Simulation summary

Formula, Symmetry, Case, Functional, Remark, Result
PS3F, "Pc, monoclinic", -, r2SCAN+D3(BJ), -, m_h* (harmonic average over directions) 1.206 mₑ
PbZn5S5Se, "P3m1, trigonal", -, HLE17, -, m_h* (harmonic average over directions) 0.720 mₑ
CaZn2O3, "Immm, orthorhombic", -, DFT-LDA, -, m_h* (harmonic average over directions) 1.091 mₑ; Hill shear modulus 65.31 GPa; E_VRH 172.0 GPa; Poisson's ratio (Voigt–Reuss–Hill average) 0.316; polycrystalline P-wave velocity 6.641 km s⁻¹
K2MnCl4Br2, "I4/mmm, tetragonal", -, DFT-LDA, doubtful, m_h* (harmonic average over directions) 1.160 mₑ
lanthanum stannate, "Fd-3m, cubic", -1% uniaxial strain along [001], revTPSS, -, m_h* (harmonic average over directions) 1.017 mₑ; E_strain 0.964 meV atom⁻¹; stress along the uniaxial loading direction (positive for tension) -1.940 GPa
MgCu2SiS4, Pmn21, +1.5% biaxial strain in the (100) plane, DFT (PBEsol), -, "m_h* (harmonic average over directions) 0.765 mₑ; E_strain 3.037 meV atom⁻¹; average in-plane normal stress (+ tensile, − compressive) 1.833 GPa"
H2TeAsF5, "P2_1, monoclinic", -, r2SCAN+D3(BJ), doubtful, m_h* (harmonic average over directions) 2.408 mₑ
MgZn4Se2Te3, "R3m, rhombohedral", -, DFT-LDA, -, m_h* (harmonic average over directions) 0.225 mₑ
stannite Cu2CdSiTe4, I-42m, -, DFT (PBEsol), -, m_h* (harmonic average over directions) 0.126 mₑ
strontium aluminate, "P2_1, monoclinic", -, DFT (PBEsol), -, m_h* (harmonic average over directions) 3.913 mₑ
CsNaTlBi, "R3m, rhombohedral", -, r2SCAN meta-GGA, -, m_h* (harmonic average over directions) 0.396 mₑ
C18H8B2N4O4, "P-1, triclinic", at 1 GPa, rVV10, doubtful, m_h* (harmonic average over directions) 0.999 mₑ
CaGa2Se2Te2, "Cccm, orthorhombic", +1.2% biaxial strain in the (001) plane, DFT (PBEsol), -, "m_h* (harmonic average over directions) 0.520 mₑ; E_strain 1.992 meV atom⁻¹; average in-plane normal stress (+ tensile, − compressive) 0.947 GPa"
Y3AlO6, "R3, rhombohedral", -, r2SCAN meta-GGA, doubtful, m_h* (harmonic average over directions) 2.239 mₑ
ZrGeO4, P4/nbm, "+2% biaxial strain in the (001) plane, other dimensions held", HSE06 hybrid DFT, doubtful, m_h* (harmonic average over directions) 2.143 mₑ
ordered K1.75Na0.25O, "Imm2, orthorhombic", -, r2SCAN+rVV10, doubtful, m_h* (harmonic average over directions) 4.791 mₑ
Li5HF4, R-3m, +1.5% biaxial strain in the (0001) plane, SG4, -, "m_h* (harmonic average over directions) 1.512 mₑ; E_strain 1.060 meV atom⁻¹; average in-plane normal stress (+ tensile, − compressive) 2.194 GPa"
PbSn5Te6, "C2/m, monoclinic", -, r2SCAN+rVV10, doubtful: the gap is so narrow that the bands may be inverted, m_h* (harmonic average over directions) 0.037 mₑ
Tl2Cu2STe, "Amm2, orthorhombic", -, r2SCAN meta-GGA, doubtful, m_h* (harmonic average over directions) 0.280 mₑ
C8H6Br4, "P-1, triclinic", -, rVV10, doubtful, m_h* (harmonic average over directions) 1.994 mₑ
BiTlF6, "Fm-3m, cubic", +2.4% uniaxial strain along [001], DFT (PBEsol), -, m_h* (harmonic average over directions) 0.727 mₑ; E_strain 6.006 meV atom⁻¹; stress along the uniaxial loading direction (positive for tension) 3.809 GPa
AlB2P2Sb, P3m1, -, MS2, -, m_h* (harmonic average over directions) 0.314 mₑ
ZnN6, "C2, monoclinic", -2% biaxial strain in the (001) plane, optPBE-vdW, -, m_h* (harmonic average over directions) 1.816 mₑ
CsO2I, "C2/c, monoclinic", -, r2SCAN meta-GGA, -, m_h* (harmonic average over directions) 1.981 mₑ; Hill shear modulus 9.96 GPa; E_VRH 25.23 GPa; median photon energy hν for optical transitions 8.257 eV; Poisson's ratio (Voigt–Reuss–Hill average) 0.267